First-principles data

| compound | symmetry | theory | calculated smallest direct gap [eV] |
|---|---|---|---|
| Al₂Ru | Fddd | HSE06 | 1.738 |
| AuNaSr₂O₄ | P4/mmm | M06-HF | 9.639 |